Calculated properties

According to DFT-r2SCAN, rhombohedral Tl2Pb5Bi2Te10 (R-3m) has a formation energy of -0.4 eV per atom.

At the DFT-r2SCAN level, trigonal IrGaGe3 (P3121) shows a volume of 17 Å³ per atom.

At the r²SCAN+rVV10 level, monoclinic iodosyl sulfate (SI2O6) (C2/c) shows a density of 4.44 g/cm³, an energy above competing phases of -23 meV/atom and a cohesive energy of 3.28 eV/atom.

According to our DFT code (PBE), TiN on nitride planes Al·Al·Al·Al·Al·Al·Al·Al·Al·Ga on GaN at +0.3% strain, In in channel plane 4 (remark: planes in order from the GaN) has a sheet density of 22.4 10¹²/cm², a mean barrier height of 1.76 eV, a least buckling of a nitride plane of 0.57 Å, a depth of the electron gas of 7.86 Å and a subband splitting of 0.974 eV.

At the GW (G₀W₀@r²SCAN) level, NaNbF6 (R-3) shows a calculated band gap of 10.4 eV.

At the r²SCAN+rVV10 level, monoclinic Na2PbHg3Cl12 (001) (C2/m) shows a semilocal ionisation energy of 7.89 eV and a semilocal electron affinity of 6.06 eV.

At the DFT-r2SCAN level, tetragonal TbScNi2Sb2 (P-4m2) shows a formation energy of -1.0 eV per atom.

According to DFT-r2SCAN, trigonal Ba2H3(BH4) (P3m1) has a density of 3.70 g/cm³, an energy above competing phases of -25 meV/atom and a cohesive energy of 3.23 eV/atom.

According to r²SCAN+rVV10, CuGaSnSe4 (I-4) has a formation energy of -0.5 eV per atom.

According to r²SCAN+rVV10, RbBaPt4 (F-43m) has a volume of 20 Å³ per atom.

At the DFT-r2SCAN level, tetragonal lithium tetrachlorozincate (Li2ZnCl4) (I4/mmm) shows a formation energy of -1.7 eV per atom.

At the VASP (PBE) level, the TaC/HfO2/SiO2 stack (t_HfO2 = 1.8 nm, t_SiO2 = 0.7 nm) with 3 cap-plane Ti and 3 oxygen-plane N atoms shows a threshold voltage of 0.161 V, a log10 of the gate leakage of -3.28 A/cm² and an effective work function of 4.37 eV.